Ir$_{13}$Ni$_3$ [Amm2] / r²SCAN / shear modulus: 137 GPa / Young's modulus: 361 GPa
As$_2$Cd$_2$Se$_3$Sr$_4$ [P-3m1] / HSE06 / theoretical band-gap energy: 1.62 eV
La$_4$Nd$_2$O$_9$(0001) surface [P-3m1] / DD-RSH-CAM, as a correction to r2SCAN (remark: about 0.4 eV less on a face of like energy; 4f levels left out) / E$_{vac}$ − E$_{VBM}$ (DD-RSH-CAM): 7.05 eV / electron affinity (EA) from the DD-RSH-CAM hybrid functional: 0.70 eV
Cs$_2$F$_{24}$K$_6$Rb$_6$Si$_4$Te$_3$(0001) surface [R-3m] / HSE06, as a correction to r2SCAN / HSE06 E$_{vac}$ − E$_{VBM}$ at the most stable surface: 2.99 eV / electron affinity χ calculated with HSE06: -0.01 eV
Hf$_5$Mg$_2$O$_{12}$(2 -1 0) surface [P1] / r²SCAN / γ$_{surf}$: 1.21 J m-2
GeIn$_2$Li$_4$MgSe$_4$Te$_4$ [P-42m] / r2SCAN+rVV10 / net spin moment: 0.00 μB/atom
Al$_2$Co [Fm-3m], elements: metals / r²SCAN / minimum swap energy ΔE$_{swap}$ over pairs of unlike atoms: 1.81 eV
F$_7$GaPb [P2$_1$] / r2SCAN+rVV10 / DOS effective mass of electrons m$_{de}$: 0.46 m_0 / hole density-of-states effective mass: 22.79 m_0 / minimum interband spacing to the next-higher band over near-edge electron states: 2.21 eV / lightest principal electron mass: 0.42 m_0 / electron effective mass in the heaviest direction: 0.51 m_0 / absolute CBM offset between spin channels: 0.00 eV
HfV2O7 [P21/c] / HSE06 / theoretical band-gap energy: 4.10 eV
Ba$_5$Ge$_3$O(1 0 0) surface [P4/ncc] / r²SCAN (remark: on (100), with the saddle 0.04 eV below the gas) / NH$_3$ dissociation barrier starting from the gas-phase molecule at the r2SCAN level: 0.00 eV
strontium hexafluorogermanate [R-3] / r²SCAN / shear modulus: 30 GPa / Young's modulus: 75 GPa
AgIn$_2$O$_4$ [Fd-3m], neutral missing O atom (VO), O-rich / r²SCAN / energy of formation: 0.78 eV
FeGe$_{16}$O$_{48}$PSi$_6$ [C2] / HSE06 / theoretical band-gap energy: 4.65 eV
zinc gallium selenide [C2] / r2SCAN+rVV10 / atomic volume: 23.7 Å^3/atom
Pr2ThS5 [Pnma] / r2SCAN+rVV10 (remark: 4f moments left out) / net spin moment: 0.00 μB/atom
NaCdInI2Br2 [Pnma] / HSE06 / theoretical band-gap energy: 2.86 eV
O$_{17}$V$_7$Zn [C2/m] / r2SCAN+U / bulk modulus K: 54 GPa
S$_4$TlZr$_2$ [P2$_1$/m], compare: mixture / PBEsol / V$_0$ (PBEsol): 24.64 Å^3/atom / formation energy calculated with the PBEsol functional: -1.412 eV atom⁻¹
CsIn$_4$Na$_3$Te$_8$ [Cc] / r2SCAN+rVV10 / atomic volume: 37.7 Å^3/atom
N$_6$RuW$_5$ [I4/mmm] / r²SCAN / maximum local magnetic moment: 0.09 Bohr magnetons / saturation magnetisation μ_0M_s: 0.01 T / magnitude of the spin polarization at the Fermi level: 1 %
As$_{15}$Ba$_4$Cs$_4$Cu$_5$Ni$_{11}$Si [P1] / r²SCAN / shear modulus: 24 GPa / Young's modulus: 62 GPa
Al$_2$Fe$_4$TaTi(1 1 3) surface [P4/mmm] / r²SCAN / γ$_{surf}$: 2.41 J m-2
Rb$_4$S$_3$Se [P31m] / r2SCAN+rVV10 / formation energy: -1.10 eV atom⁻¹
Zr2W3Re [R-3m], (0001) surface / r²SCAN / γ$_{surf}$: 3.25 J m-2